Simulation summary

1. Re2C (P63/mmc, #194): DFT (r2SCAN) formation energy -0.09 eV/atom
2. KSmMo2O8 (I-4, #82): DFT (r2SCAN) density 5.01 g/cm³, energy above competing phases 15 meV/atom
3. NV⁻ center with Sn at a back site in 3C-SiC with 0.8% ¹³C and 7% ²⁹Si under (0, 0, +1)% strain: our DFT code (PBE, 216 sites) and PyCCE contact coupling a of ¹³C at C1 74.3 MHz, nuclear memories per centre 0.787, Ramsey time T2* 0.454 µs, Hahn-echo time T2 1.10 ms
4. 2H-Al2GaInN4 (thickness 16 µm, doping 2e15 cm⁻³): PBE bands corrected to HSE06 with PBE electron-phonon scattering, in energy-diffusion and device equations breakdown voltage 4000 V
5. LaPdIn2 (Cmcm, #63): DFT (r2SCAN) formation energy -0.77 eV/atom
6. 35 nm Si with [P] = 2.6×10²⁰ cm⁻³ on a background of [B] = 5×10¹⁸ cm⁻³ (anneal: 1150 °C, 0.0036 s): r²SCAN solubility by mass action in a pair-diffusion simulation active dopant at the surface 21.6 10¹⁹ cm⁻³
7. As in +4% strained Si(001) in the presence of Br (Δμ = −0.46 eV): our DFT code (LDA) surface energy 0.687 J/m², clearing potential -1.13 eV, mean surface stress 0.319 N/m, distance to a phase boundary 0.65 eV
8. BaLuInTe4 (Pmc21): r²SCAN+rVV10 density 6.62 g/cm³, cohesive energy 4.08 eV/atom
9. HfO2:Zr (3.2 nm, uncomplexed Zr) on SiO2 (1.6 nm): HSE06 trap levels in a Markov noise model with charge-sheet steps log10 of the telegraph noise in µV 2.29
10. NbIrPt(1 1 0) surface (Imm2, #44): DFT (r2SCAN) work function 4.85 eV
11. VCl3 (R-3, #148): r²SCAN+rVV10 magnetisation 0.25 T, lead of parallel spins over the best other order 3 meV per magnetic atom
12. aluminum-doped GeO2 with a dopant concentration of 10^15.6 cm⁻³, grown at 900 °C with anion share 1 and a hydrogen partial pressure of 10^0 bar: VASP (PBEsol with hybrid band edges) (remark: hydrogen from H2 or its compound with the anion, whichever gives it the lower chemical potential) acceptor level 0.313 eV